DFT results

compound  symmetry  system  functional  result
GaAs (gallium(III) arsenide)  F-43m, No. 216  nitrogen on the arsenic sublattice at the Ga-core 30° Shockley partial dislocation, Burgers vector 1/6⟨112⟩, line along ⟨110⟩, glide plane (111), core structure: glide set, with its core atoms paired along the line, one defect per 16.0 Å of line  r²SCAN  dNN(N), bulk, q = 0 2.07 Å; Löwdin partial charge of N in the bulk for the 0 charge state -0.71 e; relaxation volume in the bulk, charge state 0 -29.3 Å3
SiC (carborundum)  P6₃mc, No. 186  N_Si at the C-core 30° Shockley partial in the basal plane, 4H polytype, Burgers vector 1/3⟨1-100⟩, line along ⟨11-20⟩, glide plane (0001), core structure: glide set, with its core atoms paired along the line, one defect per 12.3 Å of line  r²SCAN  dNN(N) at the dislocation core, q = 0 1.51 Å; q_Löwdin(N) at the dislocation core, defect charge q = 0 -0.11 e; m_Hirshfeld(N) at the dislocation core, q = 0 0.19 Bohr magnetons; distance from the dislocation core center to the most stable site, q = 0 2.2 Å; excess Voronoi volume, in the undecorated dislocation core, of the lowest-energy site for defect charge 0 -1.3 %
Ta (tantalum metal)  Im-3m, No. 229  nitrogen interstitial at a 71° mixed dislocation with Burgers vector b = 1/2⟨111⟩, Burgers vector 1/2⟨111⟩, line along ⟨111⟩, glide plane (110), one defect per 8.5 Å of line  GGA-PBEsol  distance between N and its closest neighboring atom at the core 2.09 Å; Löwdin charge on N at the dislocation core -0.59 e; core-centre distance of the minimum-energy site 2.8 Å; percentage excess in Voronoi volume at its preferred site in the pristine core 2.8 %